DFT results

At the r²SCAN level, L10 PdAu shows a mixing energy relative to Pd and Au in the Fm-3m structure of -96.65 meV atom⁻¹.